Computed values

tetragonal NiO2 [I41/amd]
functional: rVV10+SOC
remark: doubtful: it includes the strain energy of another functional's geometry
energy relative to the P-3m1 structure: 180.7 meV/atom

cubic As2Zn [Pa-3]
functional: PBEsol+D3(BJ)
remark: doubtful: it includes the strain energy of another functional's geometry
energy relative to the P-3m1 structure: 54.78 meV/atom

wurtzite MgTe
functional: rev-vdW-DF2
energy relative to the P-3m1 structure: -62.83 meV/atom

SrAg2Te2 [C2/c]
functional: DFT (LDA)
remark: doubtful: it includes the strain energy of another functional's geometry
energy relative to the P-3m1 structure: 86.20 meV/atom